First-principles data

According to r²SCAN, an H atom (of a hydroxyl; nearest O at 0.980 and 2.28 Å; its O has Zn at 2.13 Å (which has 4 O), In at 2.20 Å (6 O), In at 2.20 Å (5 O)) at an O vacancy holding two H (charge +2; as one H on metal and a hydroxyl; the missing O was bonded to 2 In and 1 Ga; nearest metals Ga at 1.9 Å, In at 2.0 Å, In at 2.3 Å, Ga at 3.3 Å and Zn at 3.6 Å) in melt-quenched amorphous InGaZnO4 (quench rate 3 K/ps) (remark: such values missed their lab check, which had only other elements; a learned potential made the glass) has a ²H QCC (C_Q) of 0.258 MHz and an EFG asymmetry parameter η of 0.04.